{"formula": "O-decorated asymmetric Σ75 (3 -4 0)/(2 -11 10) grain boundary (52.2°) in bcc Mo", "case": "lowest arrangement found, 1.34 solute atoms per nm²", "xc": "r2SCAN", "d_min(O-Mo) [Å]": 2.04, "average net Bader charge per O solute atom [e]": -1.22, "avg. Voronoi volume (O solutes) [Å³]": 11.6}